Computed values

At the harmonic transition-state theory on RPBE//rev-vdW-DF2 level, Si$_3$H$_8$(ads) → SiH$_3$SiH$_2$SiH$_2$(ads) + H(ads) on NbSi$_2$(10$\bar{1}$2) (Si termination, Br precoverage 6.5 nm⁻²) (1.53 nm² surface supercell) (remark: the surface itself rearranges; an adsorbed state may be short-lived; the layer rearranges into a higher form than its reference, and a lower one may exist; the barrier may be far too high, as the top wasn't joined to the reactant; getting through the layer probably has a higher barrier; no saddle, as the path falls straight to the products; the reactant is unbound in this method, so this means little) shows a log10 of the forward rate constant in s⁻¹ at 200 °C of 1.1, a log10 of the forward rate constant in s⁻¹ at 300 °C of 2.8 and a log10 of the forward rate constant in s⁻¹ at 400 °C of 4.1.

According to GGA-PBEsol, Pca2_1 Hf$_{0.5}$Zr$_{0.5}$O$_2$:(La,Gd) with 3.12% La and 3.12% Gd on the cation sublattice and 1.56% charge-compensating V_O on the O sublattice (zero pressure, single Hf$_{15}$Zr$_{15}$LaGdO$_{63}$ SQS realization, uniform (no nucleation or domain walls) switching through the tetragonal phase) (remark: the same calculation in r2SCAN+rVV10 missed its lab check; real films switch at far lower fields) has an intrinsic E$_c$ from the steepest slope of the path (forward) of 10.2 MV/cm and a backward intrinsic coercive field (maximum-slope estimate from the switching path) of 7.6 MV/cm.

According to PBE0-D3(BJ)/SMD//B3LYP-D4, the aqueous cleavage of the Sn-O bond of Sn(OH)3-OZn(OH)(H2O)2 (a cluster model of an oxide of In, Ga, Zn or Sn, such as IGZO or ITO) by HF (3 further explicit waters, etchant at 1 mol/L, a path on which the metal first binds the new group) (remark: this method missed its lab check; includes the metal's uptake of water; the metal may hold too few waters; forms with a further bridge, which can be much lower, were left out) has a ΔG of TS1 for Sn-F bond formation at 25 °C with respect to the separate reactants of -73.4 kJ/mol, a ΔG(INT) relative to isolated reactants (bond unbroken, new metal-bound group other than H₂O, T = 25 °C) of -120.0 kJ/mol and a relative free energy of TS2 at 25 °C (Sn-O cleavage, separated reactants taken as zero) of -61.6 kJ/mol.

At the r2SCAN on HSE06 geometries level, a zirconium–sulfur defect pair (Zr$_{Hf}$–S$_{O}$) in monoclinic HfO$_2$ (P2$_1$/c, No. 14) (charge +1, spin 1/2, on the O site with 3 Hf at a mean 2.08 Å, about C1 symmetry, nucleus: O with 3 Hf at 2.08 to 2.14 Å, 2.58 Å from the atom with the most spin) (remark: this charge is never the stable one; in a test radical the isotropic part was over 25% off the all-electron value) shows an a$_{iso}$(¹⁷O) of -7.00 MHz and an anisotropic ¹⁷O hyperfine coupling constant b (A∥ = a + 2b) of -5.20 MHz.

According to optB88-vdW//rev-vdW-DF2, adsorbed SiH$_3$CH$_3$ on the Si-terminated CoSi$_2$(111) slab with a preadsorbed acac coverage of 3.4 nm⁻² (1.49 nm² cell, acac: acetylacetonate) (remark: the same calculation in rev-vdW-DF2 missed its lab check on clean surfaces; the surface itself rearranges; the layer has a lower arrangement that the search missed; the clean surface's cell may differ in width) has an E$_{ads}$ − E$_{ads}$(clean surface), positive if weaker of 0.61 eV.

According to HSE, a vacancy–titanium defect pair (V$_{Mg}$–Ti$_{Mg}$) in MgO (lowest formation energy configuration for each q) (remark: not checked against measurements) has a hydrostatic strain-induced shift in formation energy for charge state q = 0 at ΔV/V = -1.5% of 12 meV, a hydrostatic strain-induced shift in formation energy for charge state q = 0 at ΔV/V = +1.5% of -16 meV, a ΔE$_f$ at -2% biaxial strain in the (001) plane, lowest-energy defect orientation, q = 0 of -56 meV, a ΔE$_f$ at +2% biaxial strain in the (001) plane, lowest-energy defect orientation, q = 0 of -77 meV, a formation enthalpy change of the defect in charge state 0 with uniaxial loading along [110] to -1% strain, preferred orientation of -16 meV and a formation enthalpy change of the defect in charge state 0 with uniaxial loading along [110] to +1% strain, preferred orientation of -15 meV.

At the harmonic transition-state theory on RPBE//rev-vdW-DF2 level, the reaction AlHCl2* → AlCl2* + H* on Al-terminated Ni2Al3(10-11) shows a log10 of the forward rate constant in s⁻¹ at 200 °C of 9.5, a log10 of the forward rate constant in s⁻¹ at 300 °C of 10.2, a log10 of the forward rate constant in s⁻¹ at 400 °C of 10.6, a lg(k$_{rev}$/s⁻¹) at 300 °C, site-normalised, unit coverages of 9.7 and a log10 of the fraction of gas-phase collisions with the surface that lead to reaction at 300 °C of 0.0.

According to PBEsol on HSE06 geometries, a hafnium–beryllium defect pair (Hf$_{Al}$–Be$_{Al}$) in AlN (charge -1, spin 1/2, about C1 symmetry, nucleus: Al with 4 N at 1.88 to 1.92 Å, 3.0 Å from the atom with the most spin) has a ²⁷Al nuclear quadrupole coupling constant (NQCC) of -1.93 MHz and a local spin population from Voronoi analysis of 0.087 electrons.

At the r²SCAN level, a self-supporting film (orientation (001), thickness 1.17 nm) of tetragonal TaAs (I4$_1$md, No. 109) (8 atomic layers thick, inequivalent surfaces, Ta-terminated top covered by an ordered oxygen overlayer at 8.4 atoms nm⁻², T = 300 K, current ∥ the less conductive in-plane ⟨100⟩ axis) (remark: not checked against measurements; for the clean film: a lower magnetic state may have been missed; for the clean film: magnetic here, unlike the bulk, perhaps spuriously) shows a ballistic conductance normalised by that of the bare film for the same transport direction of 1.27.

According to r2SCAN-D4/SMD//B3LYP-D4, H$_2$O$_2$ oxidation of the Si-Si bond in SiH$_3$-SiH$_3$, a cluster model of silicon, in water (1 additional explicit water molecule(s), etchant 1 mol/L, single-step oxidation) (remark: this method missed its lab check) has a Gibbs free energy of association of the separated reactants into the reactant complex at 25 °C of 27.4 kJ/mol, a relative Gibbs energy of the TS referenced to separated reactants (2 Si-O bonds formed, Si-Si bond broken, O-O bond broken, 25 °C) of 113.5 kJ/mol and a ΔG of the product complex vs. separated reactants (25 °C) of -467.0 kJ/mol.

At the PBEsol ΔSCF on r2SCAN+rVV10 geometries level, a C atom (in CH2; bonded to 2 H, and to 3 W of the surface) of the adsorbed product of the step Me* → CH2* + H* (earlier: Me is adsorbed alone) on bare W(110) slab (adsorbed at an areal density of 0.88/nm²) (remark: its lab check passed, but had no case like this; the product may have lower forms) shows a binding energy of the C 1s photoemission line (zero at the Fermi level, calibrated using one measured line) of 283.77 eV.

At the r2SCAN+rVV10 on rescaled r2SCAN geometries level, interstitial F in Ti5Si3 (P63/mcm) (under 1 bar of F2, if no compound forms) (remark: not checked against measurements; beyond the dilute limit, so only a formal value) shows a common logarithm of the equilibrium F-to-host atom ratio in solid solution at 100 °C of 53.9, a common logarithm of the equilibrium F-to-host atom ratio in solid solution at 400 °C of 27.8 and a common logarithm of the equilibrium F-to-host atom ratio in solid solution at 800 °C of 15.7.

According to RPBE at r2SCAN's lattice, Al on Zn's site next to Cu on Zn's site in wurtzite ZnO (P63mc) (charge +1, Cs symmetry, local vibrational mode: the highest of 7, mainly a stretch of O-Al) (remark: its lab check passed, but had no case like this) has a wave number within the harmonic approximation of 714 cm^-1.

At the rev-vdW-DF2 level, an ordered monolayer of the phosphonic acid C8H19O3P (R-PO(OH)2 → RPO3H* + ½ H2, R = octyl) on unmodified RuAl (110) surface (1-molecule cell, 3.99 molecules/nm²) (remark: r2SCAN+rVV10's magnetism here may be an artefact) shows a number of tail bonds in the gauche conformation of 0 per cell, an average number of molecule–surface bonds of 2 per molecule, an O(molecule)–Al(surface) bond length of 1.89 angstrom and an O(molecule)–Ru(surface) bond length of 2.22 angstrom.

At the LC-ωPBE-D3(BJ)/SMD//B3LYP-D4 level, rupture of the Si–O linkage of Si(CH$_3$)$_3$–OSi(OH)$_3$ by aqueous H$_3$PO$_4$ accompanied by H$_3$O⁺, as a cluster model of a silylated oxide or low-k film (3 additional explicit water molecules, 1 M preassociated etchant, direct pathway without adduct formation) (remark: this method missed its lab check) shows a log10(k$_{Eyring}$/s⁻¹) per bond at 25 °C with 1 mol/L pre-associated etchant of -5.7.

At the r²SCAN level, an O atom (bonded to 4 Zn; 3.86 Å from the defect) at an O vacancy with one H 3.5 Å away (charge -1; as H on metal; the missing O was bonded to 1 In and 3 Zn; the metals nearest to the vacant site are In at 1.6 Å, Zn at 1.9 Å, Zn at 2.6 Å, Zn at 2.6 Å and Zn at 3.0 Å) in amorphous In-Zn oxide (In:Zn = 1:5) (remark: not checked against measurements; a learned potential made the glass; metals trap two of the electrons, and in HSE06 such forms are almost never as stable as charge +1; includes a lasting rearrangement of the glass; without the cell's charged background, about 0.2 eV higher per unit of positive charge; with the core hole its sign may differ) shows an initial-state O 1s core-level shift (CLS) from the mean O binding energy in the defect-free film of 0.20 eV and an initial-state contribution to the O 1s binding energy shift, referenced to the same atom with no defect present of 0.16 eV.